DFT results

We ran r2SCAN+rVV10 on a heterostructure of monolayer MoS$_2$ on polar monolayer CuInP$_2$S$_6$ (cells: 2×2 on 1×1, strained to fit: polar layer, polar-layer dipole: away from MoS$_2$, contact side: Cu-free) (remark: not checked against measurements) and found that its valence-band offset ΔE$_v$ (MoS$_2$ minus polar layer) is 0.581 eV, its MoS$_2$ VB edge position relative to E$_{vac}$ below the polar layer is -5.586 eV, its energy of the MoS$_2$ conduction band minimum minus that of the polar layer is 0.675 eV and its conduction-band minimum (CBM) energy of MoS$_2$, with the vacuum level below the polar layer set to zero is -3.854 eV.
We ran r2SCAN+rVV10 on a free-standing (111) slab of polar orthorhombic (Pca21) HfO$_2$ with 3 cation layers (c as the polar axis, uptake of 4 H$_2$O per surface in a 45 Å² cell) (remark: not checked against measurements) and found that its mean QTAIM charge of the cations in cation plane 1 from the surface at the positive end of the polarization is 2.66 e, its mean QTAIM charge of the cations in cation plane 2 from the surface at the positive end of the polarization is 2.67 e and its mean QTAIM charge of the cations in cation plane 3 from the surface at the positive end of the polarization is 2.67 e.
When the isolated neutral Cs–Cs diatomic system (lowest potential curve found, separated-atom asymptote set to zero) is calculated with scalar-relativistic LDA (remark: not checked against measurements), the interaction energy at a separation of 1.4 Å is 94.62 eV, the interaction energy at a separation of 1.5 Å is 69.95 eV, the interaction energy at a separation of 1.6 Å is 52.13 eV, the interaction energy at a separation of 1.8 Å is 27.65 eV, the interaction energy at a separation of 2 Å is 14.79 eV and the interaction energy at a separation of 2.2 Å is 7.892 eV.
We ran transition-state theory on rev-vdW-DF2 on r2SCAN+rVV10 geometries on one Kr atom in hybrid organosilica glass (SiCOH) with CH$_2$ substituted for one in four bridging oxygens (simulation cell Si$_{32}$C$_{16}$O$_{48}$H$_{32}$) (remark: not checked against measurements; the glass is a bond-switching model; may hold only below about 10^5 Pa; uncertain by an order of magnitude or more; a real film may be far more permeable) and found that its median log10 gas permeability over 5 cells (mol·m⁻¹·s⁻¹·Pa⁻¹, dilute limit, 25 °C) is -32.3.
When wurtzite GaN with Zn on 8.33% of the cation sites and Si on 8.33% of the cation sites ((0001) film at -2% biaxial strain, one quasi-random Ga40Zn4Si4N48 cell) is calculated with r2SCAN+rVV10 (remark: not checked against measurements), the piezoelectrically stiffened longitudinal sound velocity along the c axis is 8.49 km/s.
When Nb on Si's site in diamond cubic Si (space group Fd-3m) (net spin 1 μB at charge 0 and 2 μB at charge -1) is calculated with HSE06 (remark: such barriers missed their lab check, and real ones can be far lower), the height of the crossing point above the initial-state minimum in the configuration coordinate diagram, electron capture at q = 0 is 1.56 eV and the ΔE$_b$ for e⁻ capture (Marcus), initial charge state 0 is 1.60 eV.
When the aqueous oxidation of the In-P bond of In(OH)2(H2O)-PH2 (a cluster model of InP) by H2O2 with H3O⁺ (3 further explicit waters, etchant at 1 mol/L, its parts already together, multistep oxidation) is calculated with LC-ωPBE-D3(BJ)/SMD//B3LYP-D4 (remark: this method missed its lab check; includes the metal's uptake of water; the metal may hold too few waters), the ΔG of the reactant complex vs. separated reactants (25 °C) is -49.4 kJ mol⁻¹, the Gibbs energy of the first transition state relative to the separated reactants (P-O forms, O-O breaks and 2 H transfers, 25 °C) is 73.2 kJ/mol, the Gibbs energy of the first intermediate relative to the separated reactants (with the bond whole and no new group other than water on the metal after the oxidant has split, 25 °C) is -373.3 kJ/mol, the Gibbs energy of the second intermediate relative to the separated reactants (with the bond whole and a new group other than water on the metal after the oxidant has split, 25 °C) is -372.6 kJ/mol, the Gibbs free energy of TS3 (In-O bond formation) relative to the separated reactants at 25 °C is -357.3 kJ mol⁻¹ and the Gibbs energy of the third intermediate relative to the separated reactants (with the bond whole and a new group other than water on the metal after the oxidant has split, 25 °C) is -374.0 kJ/mol.
When the reaction IrH(PF3)* → Ir(PF3)* + H* on Ir(111) is calculated with harmonic transition-state theory on optB88-vdW//rev-vdW-DF2 (remark: the same calculation in rev-vdW-DF2 missed its lab check on barriers), the log₁₀ of the forward rate constant k$_f$ (s⁻¹) at 200 °C is 10.2, the log₁₀ of the forward rate constant k$_f$ (s⁻¹) at 300 °C is 10.7, the log₁₀ of the forward rate constant k$_f$ (s⁻¹) at 400 °C is 11.1 and the log10 of the reverse rate constant in s⁻¹ at 300 °C, per site at unit coverages is 11.6.
We ran r2SCAN with semicore states on an O atom (bonded to 3 In at 2.06 to 2.18 Å) in amorphous In-Ga-Zn oxide (In:Ga:Zn = 10:1:1) (defect-free, quenched sample 3) (remark: such values missed their lab check; a learned potential made the glass; the sign means little, as η is near 1) and found that its C_Q(¹⁷O) is 4.50 MHz.
We ran r2SCAN on r2SCAN+rVV10 geometries on an F atom (in ClF; bonded to Cl) of reacted ClF3 (split into ClF2 (on Ru) and F (on Ru)) on H-covered Ru(0001) (θ = 1 ML, fcc sites) (adsorbate coverage of 0.99 per nm²) (remark: other products may be lower) and found that its atoms-in-molecules (AIM) charge on F in the ground state is -0.47 e, its Bader atomic charge q(F) in the core-hole final state, hole charge counted is 0.03 e and its screening electrons gained by the adsorbate with the core hole (Bader count, which overstates charge transfer) is 0.73.
When CHNH* → HCN* + H* on the Si-terminated tetragonal MoSi$_2$(112) surface is calculated with harmonic transition-state theory on rev-vdW-DF2 (remark: this method missed its lab check on barriers), the log₁₀ of the forward rate constant k$_f$ (s⁻¹) at 200 °C is 3.9, the log₁₀ of the forward rate constant k$_f$ (s⁻¹) at 300 °C is 5.5 and the log₁₀ of the forward rate constant k$_f$ (s⁻¹) at 400 °C is 6.7.
When Bi_N at the PSF on the (11$\bar{2}$0) plane in gallium nitride (GaN) (space group P6$_3$mc) (fault vector 1/2[1$\bar{1}$01], defect charge q = 0) is calculated with PBEsol on r2SCAN geometries (remark: not checked against measurements), the segregation energy at the site closest to the fault plane (negative = bound) is -1.339 eV.
We ran r2SCAN-D4//ωB97X-D3(BJ) on the gas-phase ion-pair formation e⁻ + Si(NMe2)(OMe) → Si(OMe)⁺ + NMe2⁻ + e⁻ (remark: not checked against measurements) and found that its reaction threshold energy from thermochemistry at 0 K is 9.70 eV.
We ran rev-vdW-DF2 on the reaction CH2CN* → CHCN* + H* on Al-terminated RuAl(100) and found that its d(C–H) at the transition state for the bond being cleaved is 1.53 Å, its magnitude of the TS imaginary frequency with the slab atoms held fixed is 1238 cm⁻¹, its net Bader charge of the adsorbate at the transition state is -1.47 e and its zero-point energy contribution to the forward activation barrier is -0.19 eV.
We ran r2SCAN on layered hexagonal (held flat) ZnO with Mg on 33.3% of the cation sites (stress-free, one quasi-random Zn32Mg16O48 cell) (remark: not checked against measurements) and found that its lattice constant a is 3.448 Å and its cell length c is 4.349 Å.
We ran r2SCAN+rVV10 on a surface Mo atom (bonded to O and 10 Mo, and to N of the adsorbate; 1.0 Å below the adsorbate-free surface's top heavy atom) beside intact adsorbed Sn(NMe2)4 on Mo(110) with one threefold-site O atom per two top-layer Mo atoms (2×1 periodicity) (adsorbate coverage of 0.89 per nm²) and found that its Mo-O bond distance is 2.19 Å, its min. Mo-Mo bond distance is 2.56 Å, its maximum Mo–Mo bond length is 3.30 Å and its length of the Mo-N bond to the adsorbed species is 2.30 Å.
We ran rev-vdW-DF2 on the Ru cluster of 6 atoms on β-Si$_3$N$_4$(10$\bar{1}$0) carrying 4.5 NH$_2$/nm² and 4.5 NH/nm² (lowest-lying isomer found, unreacted with the support) (remark: the same calculation in r2SCAN+rVV10 missed its lab check; may include a change of the surface itself; an atom lies within the surface; rests on an intact structure that is metastable against reacting with the surface) and found that its adatom detachment energy (one atom, final state an isolated adatom) is 3.31 eV.
We ran r2SCAN on wurtzite-type GaN with magnesium substituted on 25% and niobium on 12.5% of the cation sites (σ = 0, single SQS configuration, Ga$_{30}$Mg$_{12}$Nb$_6$N$_{48}$) (remark: not checked against measurements) and found that its static dielectric tensor component ε$_{11}$ = ε$_{22}$ at constant strain (3 ∥ c) is 10.90 and its c-axis static dielectric constant, strain-clamped is 12.89.
We ran HSE06 on r2SCAN geometries on an In atom (neighbours O at 2.03, 2.12 and 2.17 Å; H at 1.71 Å; nearest metal Zn at 3.03 Å; 1.71 Å from the defect) at an O vacancy holding two H (charge 0; as two H on metals; the missing O was bonded to 2 In and 1 Zn; nearest metals In at 2.1 Å, In at 2.5 Å, Zn at 2.5 Å, Zn at 2.6 Å and Zn at 3.7 Å) in reduced-density amorphous InGaZnO$_4$ (ρ = 4.75 g cm⁻³) (remark: such values missed their lab check, which had only other elements; a learned potential made the glass) and found that its indium-115 quadrupolar coupling C_Q is -474 MHz and its η$_Q$ is 0.12.
When a Ga atom (neighbours O at 1.89, 1.90, 1.98, 2.02, 2.08 and 2.11 Å; nearest metal Ga at 2.94 Å; 4.27 Å from the defect) at an O vacancy (charge +1; the missing O was bonded to 4 Ga; nearest metals Ga at 1.7 Å, Ga at 2.1 Å, Ga at 2.2 Å, Ga at 2.3 Å and Ga at 3.3 Å) in amorphous Ga2O3 is calculated with HSE06 on r2SCAN geometries (remark: a learned potential made the glass; this form is never the stable one in HSE06), the s-projected atomic spin population (PAW sphere) is 0.003 electrons, the atomic p spin population (PAW sphere) is 0.003 electrons and the l = 2 spin population in the atom's PAW augmentation sphere is 0.002 electrons.
When arsenic replacing nitrogen in aluminum nitride (AlN) (μ$_i$ = μ$_i$(pure element) for every species) is calculated with HSE06 (remark: not checked against measurements), the defect formation enthalpy with the Fermi energy at midgap is 5.40 eV, the stable charge state q at midgap E$_F$ is 0.00 e, the defect formation energy at the valence band maximum (q = +3) is 3.12 eV, the defect formation energy at the valence band maximum (q = +2) is 3.61 eV, the defect formation energy at the valence band maximum (q = +1) is 4.15 eV and the defect formation energy at the valence band maximum (q = 0) is 5.40 eV.
We ran ωB97X-D3(BJ) on a ligand-transfer intermediate in the gas-phase reaction MoOCl$_4$ + Al(C$_2$H$_5$)$_3$ → MoO(C$_2$H$_5$)Cl$_3$ + Al(C$_2$H$_5$)$_2$Cl (on the singlet surface but off the reaction path, with the old bonds as well as the new) and found that its d(Al–Cl) for the bond formed by the reaction is 2.30 Å and its aluminum-chlorine bond order from Mayer analysis for the bond that the reaction forms is 0.49.
We ran PBEsol ΔSCF on r2SCAN geometries on a defect pair of a native oxygen interstitial and the hydrogen interstitial in m-ZrO$_2$ (charge +1, on the O site with 3 Zr at 2.05 to 2.16 Å, atom: O with 1 H at 0.98 Å, 3 Zr at 2.20 to 2.31 Å and 2 O at 2.54 to 2.57 Å, 1.0 Å from the defect) (remark: such values missed their lab check) and found that its O 1s XPS chemical shift vs. the equivalent site in the defect-free crystal is 2.08 eV and its O 1s XPS chemical shift vs. the mean of all oxygen sites in the defect-free crystal is 1.85 eV.
When m-phase Hf$_{0.5}$Zr$_{0.5}$O$_2$ (P21/c) with a silicon content of 6.25% of all cations (σ = 0, single SQS configuration, Hf$_{15}$Zr$_{15}$Si$_2$O$_{64}$) is calculated with HSE06 on r2SCAN+rVV10 geometries (remark: not checked against measurements), the computed E$_g$ (counting any defect levels) is 5.59 eV.
We ran transition-state theory on optB88-vdW//r2SCAN+rVV10 (no better than guessing on published processes) on the initial uptake of MoCl5 after the inhibitor benzenethiol (100 Pa; a layer with a one-molecule gap in each cell wherever it stays) on pristine W(110) compared with an amorphous Si$_3$N$_4$ surface carrying 4.3 NH$_2$ and 4.3 NH groups per nm² (precursor partial pressure 10 Pa) (remark: r2SCAN+rVV10 missed its lab check on sticking probabilities; first steps on ideal surfaces, not a film's selectivity; one patch of a glass that a learned potential made; the slab has a lower form; this approach missed its lab check on selectivity; uptake on Si3N4 may be too high; uptake on W(110) is rough) and found that its log10 of the relative uptake rate on W(110) versus Si$_3$N$_4$ at 250 °C is 0.0, its log10 of the relative uptake rate on W(110) versus Si$_3$N$_4$ at 400 °C is 0.2 and its log10 of the relative uptake rate on W(110) versus Si$_3$N$_4$ at 550 °C is 0.9.
When an O vacancy near the interface of Al2O3 on GaN(0001) (3.6 Å into the amorphous Al2O3 from interface 1, the Ga face, (0001), of GaN against Al2O3, at a site bonded to 3 Al) is calculated with HSE06 (remark: one site in one model; this method missed its lab check), the isotropic Al-27 hyperfine coupling constant of the atom with the largest spin density, charge state +1 is 650.2 MHz.
When the gas-phase dissociative electron attachment e⁻ + SiMe2I → SiMe2 + I⁻ is calculated with CCSD(T)//ωB97X-D3(BJ) (remark: not checked against measurements), the reaction threshold energy from thermochemistry at 0 K is -0.69 eV.
When an additional Mg atom in porous low-k organosilicate (SiCOH) containing two CH3 groups for every three Si (defect charge +2, E$_F$ at mid-gap, mean over cells (lowest-energy site in each)) is calculated with PBEsol on r2SCAN geometries (remark: not checked against measurements; the glass is a bond-switching model), the heat of solution relative to bulk Mg is 0.70 eV and the insertion energy relative to an isolated Mg atom is -1.02 eV.
We ran HSE06 on Bi adatom on a freestanding 2H-MoTe$_2$ monolayer (remark: lacks dispersion, which matters here; not checked against measurements) and found that its neutral defect formation energy relative to bulk Bi is 2.19 eV.
We ran r2SCAN on a defect pair of the hydrogen interstitial and a vacant oxygen site in zinc oxide (ZnO) (q = +1) (remark: such values missed their lab check; the H fills the vacancy) and found that its initial-state O 1s BE shift vs. the perfect crystal (avg. of 3 atoms, 3.1 Å from defect center) is 0.47 eV, its initial-state O 1s BE shift vs. the perfect crystal (avg. of 6 atoms, 3.2 Å from defect center) is 0.49 eV and its initial-state O 1s BE shift vs. the perfect crystal (avg. of 3 atoms, 3.3 Å from defect center) is 0.60 eV.
When the gas-phase reaction PCl2(SMe) → PCl2 + SMe is calculated with r2SCAN-D4//PBE0-D3(BJ) (remark: not checked against measurements), the bond strength as the dissociation enthalpy at T = 298 K is 247.6 kJ mol⁻¹.
When the oxidative addition reaction RhCl(PF₃) + SiH₄ → RhH(SiH₃)Cl(PF₃) in the gas phase is calculated with CCSD(T)//ωB97X-D3(BJ) (remark: the same calculation in ωB97M-V missed its lab check on transition metals' reaction enthalpies), the ΔH of reaction at 298 K is -197.5 kJ mol⁻¹.